Calculated properties

crystal  symmetry  case  functional  result
ZnIn2Se4  I-42m  on the lattice of CdIn2Se4  PBE  average nearest-neighbor distance ⟨dNN⟩ 2.563 angstrom; ⟨dNN⟩ (Zn site, 4-fold coordination) 2.528 angstrom
barium tin fluoride BaSnF4  #166  on the lattice of SrSnF4  PBEsol  average nearest-neighbor distance ⟨dNN⟩ 2.444 angstrom; ⟨dNN⟩ (Ba site, 8-fold coordination) 2.553 angstrom
scandium titanium oxide Sc3TiO6  #189  on the lattice of Y3TiO6  r2SCAN  average nearest-neighbor distance ⟨dNN⟩ 2.062 angstrom; ⟨dNN⟩ (Sc site, 5-fold coordination) 2.247 angstrom
Zr3HfO8  Pmm2  +1.5% uniaxial strain along [100], other dimensions held  PBEsol  average nearest-neighbor distance ⟨dNN⟩ 2.074 angstrom; minimum first-shell coordination distance d_min of Hf 2.062 angstrom; maximum first-shell bond length around hafnium 2.075 angstrom
Hf2Se3S  -  nanosheet  PBEsol  average nearest-neighbor distance ⟨dNN⟩ 2.600 angstrom; distance between the outermost atomic planes 3.183 angstrom; unit cell dimension a 7.350 angstrom; ⟨dNN⟩ (Hf site, 6-fold coordination) 2.622 angstrom
MoSeTe  P-6m2  -4.5% biaxial strain in the (0001) plane, other dimensions held  r2SCAN+D3(BJ)  average nearest-neighbor distance ⟨dNN⟩ 2.594 angstrom; minimum first-shell coordination distance d_min of Te 2.675 angstrom; maximum first-shell bond length around tellurium 2.675 angstrom
Ga3AlN4  Cm  +2% biaxial strain in the (001) plane, other dimensions held  PBE  average nearest-neighbor distance ⟨dNN⟩ 1.959 angstrom; minimum first-shell coordination distance d_min of Al 1.924 angstrom; maximum first-shell bond length around aluminum 1.950 angstrom
CdZnCl4  -  sheet, +2% biaxial strain in its plane  PBE  average nearest-neighbor distance ⟨dNN⟩ 2.540 angstrom; distance between the outermost atomic planes 2.767 angstrom; minimum first-shell coordination distance d_min of Cl 2.495 angstrom; maximum first-shell bond length around chlorine 2.678 angstrom
TiMoN2  P-3m1  on the lattice of ZrMoN2  r2SCAN  average nearest-neighbor distance ⟨dNN⟩ 2.230 angstrom; ⟨dNN⟩ (Ti site, 6-fold coordination) 2.210 angstrom
barium aluminum germanide BaAlGe  #187  +2.25% biaxial strain in the (0001) plane, other dimensions held  PBE  average nearest-neighbor distance ⟨dNN⟩ 2.944 angstrom; minimum first-shell coordination distance d_min of Al 2.588 angstrom; maximum first-shell bond length around aluminum 2.588 angstrom
beta-Mo2N  -  -1.5% biaxial strain in the (001) plane, other dimensions held  PBEsol  average nearest-neighbor distance ⟨dNN⟩ 2.073 angstrom; minimum first-shell coordination distance d_min of N 2.073 angstrom; maximum first-shell bond length around nitrogen 2.078 angstrom
bismuth bromide Bi7Br3  #12  on the lattice of Sb7Br3  PBE+D3(BJ)  average nearest-neighbor distance ⟨dNN⟩ 3.015 angstrom; ⟨dNN⟩ (Bi site, 6-fold coordination) 3.098 angstrom
Mg6S5Se  #156  +2% biaxial strain in the (10-10) plane, other dimensions held  PBEsol  average nearest-neighbor distance ⟨dNN⟩ 2.488 angstrom; minimum first-shell coordination distance d_min of Se 2.551 angstrom; maximum first-shell bond length around selenium 2.615 angstrom
Na9Sn4  Cmcm  +3% shear strain between [010] and [001]  PBE  average nearest-neighbor distance ⟨dNN⟩ 3.154 angstrom; minimum first-shell coordination distance d_min of Sn 2.847 angstrom; maximum first-shell bond length around tin 3.409 angstrom
intermetallic MgAgCu  #74  +2% uniaxial strain along [010], other dimensions held  PBEsol  average nearest-neighbor distance ⟨dNN⟩ 2.669 angstrom; minimum first-shell coordination distance d_min of Ag 2.596 angstrom; maximum first-shell bond length around silver 3.096 angstrom
Ga3AlO6  R3  +2.4% uniaxial strain along [1-100], other dimensions held  PBEsol  average nearest-neighbor distance ⟨dNN⟩ 1.918 angstrom; minimum first-shell coordination distance d_min of Ga 1.925 angstrom; maximum first-shell bond length around gallium 2.135 angstrom
ZrVTa2Ti2C6  #156  -3% biaxial strain in the (0001) plane, other dimensions held  PBEsol  average nearest-neighbor distance ⟨dNN⟩ 2.129 angstrom; minimum first-shell coordination distance d_min of Ti 2.104 angstrom; maximum first-shell bond length around titanium 2.144 angstrom
intermetallic MgAg2In  #225  on the lattice of MgAg2Cd  r2SCAN  average nearest-neighbor distance ⟨dNN⟩ 2.875 angstrom; ⟨dNN⟩ (In site, 8-fold coordination) 2.875 angstrom
TiNbSiGe  #47  +3% uniaxial strain along [001], other dimensions held  PBEsol  average nearest-neighbor distance ⟨dNN⟩ 2.622 angstrom; minimum first-shell coordination distance d_min of Ge 2.599 angstrom; maximum first-shell bond length around germanium 3.041 angstrom
vanadium tantalum telluride VTaTe4  #10  on the lattice of VPtTe4  PBEsol  average nearest-neighbor distance ⟨dNN⟩ 2.727 angstrom; ⟨dNN⟩ (Ta site, 6-fold coordination) 2.776 angstrom
intermetallic Dy2IrNi  #225  +1.5% uniaxial strain along [001], other dimensions held  PBEsol  average nearest-neighbor distance ⟨dNN⟩ 2.904 angstrom; minimum first-shell coordination distance d_min of Ni 2.904 angstrom; maximum first-shell bond length around nickel 2.904 angstrom
HfZrW4  F-43m  +4.5% biaxial strain in the (001) plane, other dimensions held  PBE  average nearest-neighbor distance ⟨dNN⟩ 2.904 angstrom; minimum first-shell coordination distance d_min of W 2.760 angstrom; maximum first-shell bond length around tungsten 2.822 angstrom
TiFePd3Ni3  P-4m2  on the lattice of MnFePd3Ni3  PBEsol  average nearest-neighbor distance ⟨dNN⟩ 2.556 angstrom; ⟨dNN⟩ (Ti site, 12-fold coordination) 2.652 angstrom
platinum nickel silicide Pt3NiSi4  #36  -3% biaxial strain in the (001) plane, other dimensions held  PBEsol  average nearest-neighbor distance ⟨dNN⟩ 2.329 angstrom; minimum first-shell coordination distance d_min of Ni 2.297 angstrom; maximum first-shell bond length around nickel 2.841 angstrom
ScB2N3  #38  on the lattice of AlB2N3  rev-vdW-DF2  average nearest-neighbor distance ⟨dNN⟩ 1.475 angstrom; ⟨dNN⟩ (Sc site, 3-fold coordination) 1.875 angstrom
InBiGaAlSb4  #39  -3% biaxial strain in the (100) plane, other dimensions held  r2SCAN  average nearest-neighbor distance ⟨dNN⟩ 2.697 angstrom; minimum first-shell coordination distance d_min of Ga 2.633 angstrom; maximum first-shell bond length around gallium 2.652 angstrom
HfNbGe2O8  P-4m2  on the lattice of HfNbTi2O8  PBE  average nearest-neighbor distance ⟨dNN⟩ 1.957 angstrom; ⟨dNN⟩ (Ge site, 4-fold coordination) 1.962 angstrom
Sb7GaP4As4  #25  on the lattice of In7GaP4As4  PBE  average nearest-neighbor distance ⟨dNN⟩ 2.567 angstrom; ⟨dNN⟩ (Sb site, 4-fold coordination) 2.756 angstrom
HfSSe  #156  +1% biaxial strain in the (0001) plane, other dimensions held  PBE+D3(BJ)  average nearest-neighbor distance ⟨dNN⟩ 2.587 angstrom; minimum first-shell coordination distance d_min of Se 2.677 angstrom; maximum first-shell bond length around selenium 2.677 angstrom
SnSiO4  #150  on the lattice of GeSiO4  PBEsol  average nearest-neighbor distance ⟨dNN⟩ 1.722 angstrom
InAuB2C2  #164  on the lattice of LiAuB2C2  rev-vdW-DF2  average nearest-neighbor distance ⟨dNN⟩ 1.956 angstrom; ⟨dNN⟩ (In site, 12-fold coordination) 2.833 angstrom
indium aluminum arsenide InAlAs2  #156  +3.6% uniaxial strain along [0001], other dimensions held  PBEsol  average nearest-neighbor distance ⟨dNN⟩ 2.550 angstrom; minimum first-shell coordination distance d_min of Al 2.513 angstrom; maximum first-shell bond length around aluminum 2.533 angstrom